When Hf2ZrSe4Te2 in P-3m1 (biaxially strained by +0.5% in the (0001) plane) is calculated with r2SCAN+D3(BJ), the strain perpendicular to the (0001) plane is -0.279 %.

We ran r2SCAN+D3(BJ) on HfTe2 in P63mc (biaxially strained by +1.6% in the (0001) plane) and found that its strain perpendicular to the (0001) plane is -0.842 %.

We ran r2SCAN on In5Ga2PSb6 in R3m (biaxially strained by -1% in the (0001) plane) and found that its strain perpendicular to the (0001) plane is 0.556 %.

We ran r2SCAN on Mg4IrPtAl2 in P-6m2 (biaxially strained by +1% in the (0001) plane) and found that its strain perpendicular to the (0001) plane is -0.866 %.

When NbCo2 in P63/mmc (biaxially strained by -0.8% in the (0001) plane) is calculated with PBEsol, the strain perpendicular to the (0001) plane is 0.635 %.

When Ge7S2SeTe4 in R3m (biaxially strained by -0.8% in the (0001) plane) is calculated with r2SCAN, the strain perpendicular to the (0001) plane is 1.244 %.

We ran PBEsol on trigonal K2GeF6 (biaxially strained by +2.4% in the (0001) plane) and found that its strain perpendicular to the (0001) plane is -1.312 %.

When In6AlAs6P in R3m (biaxially strained by -3% in the (0001) plane) is calculated with HSE06, the strain perpendicular to the (0001) plane is 1.777 %.